* Ba3Se2Po in P-3m1, (10-10) surface, 12.3 Å film: PET-MAD-S 1.6 (machine-learned potential) specific surface energy 0.8 J m⁻²
* ordered Hg0.6Zn0.4Se0.2Te0.8(010) in Imm2, No. 44, 4.4 Å thick layer: PET-OMAD-S (machine-learned potential) specific surface energy 0.2 J m⁻²
* YHfP2 in R-3m, (11-20) surface, 5.7 Å film: HISS+SOC (remark: doubtful: it includes the strain energy of another functional's geometry) specific surface energy 1.7 J m⁻²
* PbYb(101) in P4/mmm, No. 123, 11.0 Å thick layer: PET-OMat-S (machine-learned potential) specific surface energy 0.6 J m⁻²